When a neutral native As interstitial in Ba₄As₂ClI in No. 10 (32-atom cell) is calculated with HSE06 hybrid DFT, the calculated HOMO-LUMO energy gap ΔE_HL is 0.839 eV, the cell spin magnetic moment is 1 Bohr magnetons and the maximum local spin moment is 0.273 Bohr magnetons.